Simulation summary

- wurtzite Si0.5Ge0.5 in P63mc: revPBE (remark: doubtful: it includes the strain energy of another functional's geometry) energy difference ΔE with respect to the Cm phase 21.75 meV atom⁻¹
- rock-salt SiC: PET-MAD-S 1.6 (machine-learned potential) energy difference ΔE with respect to the Cm phase -179.3 meV atom⁻¹